1. cubic Ir$_7$Co (space group Fm$\bar{3}$m): DFT (r2SCAN) (remark: the magnetic order is undecided) site magnetic moment (max.) 2.28 μ_B, spontaneous magnetization 0.35 T, modulus of the electron spin polarization P(E$_F$) 11 %, magnetic energy difference ΔE = E$_{other}$ − E$_{FM}$ (lowest-energy other order) 3 meV per magnetic atom
2. orthorhombic PdNbS$_3$ (space group Immm): r2SCAN+rVV10 site magnetic moment (max.) 0.21 μ_B, spontaneous magnetization 0.00 T, modulus of the electron spin polarization P(E$_F$) 0.00 %, magnetic energy difference ΔE = E$_{other}$ − E$_{FM}$ (lowest-energy other order) -5 meV per magnetic atom